Calculated properties

1. Sn$_{3}$Si$_{3}$GeC$_{3}$ (Cm, monoclinic): MACE-MPA-0 (machine-learned potential) bulk modulus K 93 GPa
2. dolomite-type SrMgC$_{2}$O$_{6}$, +1% biaxial strain in the (0001) plane: HISS+SOC computed bandgap 8.10 eV
3. CsIBr2 (R-3m): SCAN volume 40.0 A^3/atom
4. BaRhInSn (R3m, rhombohedral): DFT-HSE06 density of states within about 0.2 eV of the Fermi energy 0.564 states/eV per atom, average band velocity magnitude at E$_{F}$ 5.229 10⁵ m/s
5. Sr$_{2}$CdO$_{2}$Br$_{2}$ (C2/m, monoclinic): WC computed bandgap 3.07 eV
6. MnSeF (P3m1, trigonal), +1.5% shear strain between [11-20] and [1-100]: DFT-HSE06 net magnetic moment μ 1.33 μB/atom
7. ordered Mg$_{0.5}$Zn$_{0.5}$Se (R3m, rhombohedral): DFT-r2SCAN volume 24.4 A^3/atom
8. ordered Mg$_{0.75}$Cd$_{0.25}$O (R-3m, rhombohedral): WC electron effective mass 0.34 m_e
9. MgFePt2 (P4/mmm), +1% biaxial strain in the (001) plane: rVV10 (remark: without LO-TO splitting) ω$_{max}$(Γ) 289 cm^-1
10. double perovskite Cs$_{2}$NaInBr$_{6}$: DFT-r2SCAN (remark: without LO-TO splitting) ω$_{max}$(Γ) 179 cm^-1
11. IrCd$_{2}$ (Fm-3m, cubic): DFT (LDA) single-crystal elastic constant C44 24.46 GPa, Poisson's ratio (Voigt–Reuss–Hill average) 0.409, isotropic aggregate V$_{P}$ 3.702 km/s, polycrystalline transverse sound velocity 1.455 km/s, θ$_{D}$^el 181.4 K
12. KGaGeS$_{4}$ (I-4, tetragonal): vdW-DF2 θ$_{D}$^el 238.8 K
13. ordered Rb$_{2}$S$_{0.5}$Se$_{0.5}$ (P4/mmm, tetragonal), -1% biaxial strain in the (001) plane: DFT-PBEsol strain-induced change in total energy 0.855 meV per atom, ⟨σ$_{∥}$⟩ (tension positive) -0.325 GPa
14. HfSnO4 (Cmmm), +0.5% biaxial strain in the (001) plane: DFT-PBEsol strain-induced change in total energy 0.575 meV per atom, ⟨σ$_{∥}$⟩ (tension positive) 1.694 GPa
15. YNiSi2 (R-3m): DFT-PBEsol ΔH$_{f}$ -0.86 eV/atom
16. Cr$_{5}$Cu (Cmmm, orthorhombic): DFT-PBEsol computed bandgap 0.00 eV